DFT results

Calculations on Zn₄SrSb₄ (space group #87) with r2SCAN meta-GGA (remark: doubtful: it includes the strain energy of another functional's geometry) yield a formation energy of -0.12 eV per atom.
Calculations on Ga5As2P3 (space group I-4m2) with PET-MAD-S 1.6 (machine-learned potential) yield a formation energy of -0.48 eV per atom.
With MACE-MPA-0 (machine-learned potential), we obtain for Pt₂Ni₇ (space group #162) a wavenumber of the lowest-lying optical phonon at the Brillouin zone centre (negative if imaginary) of 83.36 cm-1.
With DFT (PBEsol), we obtain for NiLaAs₂ (space group #129) an average DOS within approximately ±0.2 eV of the Fermi level of 0.751 states/eV per atom.